Computed values

Compound  Space group  Functional  G [GPa]  Young's modulus of elasticity [GPa]
MnGaO₃ (manganese gallium oxide)  P1̄  r²SCAN  63  166
Sc₂WOs₃ intermetallic  P3̄m1  r²SCAN  128  325
V₃P (vanadium phosphide)  P4₂/n  r²SCAN  99  257
Ba₇EuZr₂Ti₆O₂₄  R3m  r²SCAN  83  207